Simulation summary

α-cristobalite SiO2(101) with 4.9 single silanols per nm², band of the Hf-O stretch of OH bonded to Hf and Zr (mixed with the skeletal bend at Zr bonded to three Cl and two O; one mode per cell) at the reacting site after the step Hf-O-H* + ZrCl4 → Hf-O-ZrCl3* + HCl (earlier: HfCl4 binds at O-H and loses Cl as HCl, then H2O replaces the grafted group's Cl with OH, releasing HCl (three times)), 1.6 nm² cell by PBEsol (remark: the product may have lower forms) => avg. bond length (stretching bonds) 2.067 Å
Si(100)-(2×1) with 0.5 ML NH₂ and 0.5 ML H (one of each on every dimer, NH₂ all on one side of the row), band of the Hf-N stretch of NH bonded to Hf and Si (one mode per cell) at the reacting site after the step N-H* + HfCl4 → N-HfCl3* + HCl, 1.2 nm² surface cell by PBEsol (remark: the product may have lower forms) => avg. bond length (stretching bonds) 1.999 Å
NH₂/NH-terminated β-Si₃N₄(0001) (6.0 NH₂ nm⁻², 6.0 NH nm⁻²), band of the N-H stretch of hydrogen-bonded NH bonded to two Si (one mode per cell) at the reacting site after the step N-HfCl(NH2)2* + NH3 → N-Hf(NH2)3* + HCl (earlier: HfCl4 binds at N-H and loses Cl as HCl, then NH3 replaces the grafted group's Cl with NH2, releasing HCl (twice)), 1.5 nm² surface cell by r2SCAN+rVV10 (remark: the product may have lower forms) => avg. bond length (stretching bonds) 1.019 Å, longitudinal interatomic force constant (Cartesian IFC) of the bond 38.5 eV/Å², dHB(H···N) 2.09 Å